## Hf<sub>3</sub>CoGe<sub>2</sub>(001) surface (space group Pnma), 15.4 Å thick film
HISS results
calculated band gap: 0.0 eV

## TiSi2 (space group P3212), Bi substituting for Ti, 1 in 9
r2SCAN+SOC results
density of states within about 0.4 eV of the Fermi level: 0.385 states/eV per atom

## NiTaO<sub>4</sub> (space group I4<sub>1</sub>md)
HSE06 hybrid DFT results
formation energy: -2.1 eV/atom

## zinc-blende CdTe (space group F-43m)
DD-RSH-CAM results
calculated widest gap near the Fermi level: 1.549 eV
calculated gap between filled and empty levels: 1.549 eV
experiment: band gap = 1.47 eV (zinc blende, 298 K)

## Yb<sub>2</sub>O<sub>2</sub>S (space group P-3m1), neutral vacancy on the ytterbium sublattice, supercell size: 30 atoms
GAM results
density of states within about 0.4 eV of the Fermi level: 0.577 states/eV per atom

## VPt<sub>14</sub>Zn (space group P4/mmm), neutral vacancy on the platinum sublattice (site 1 of 5), supercell size: 32 atoms
r2SCAN meta-GGA results
density of states within about 0.4 eV of the Fermi level: 1.013 states/eV per atom

## Pb<sub>2</sub>CdSnSe<sub>4</sub>(11-20) surface (space group R3m), 6.3 Å thick film
HSE06 hybrid DFT results
electron affinity: 4.2 eV

## ZrVAg (space group P4/nmm)
r2SCAN+SOC results
density of states within about 0.2 eV of the Fermi level: 0.841 states/eV per atom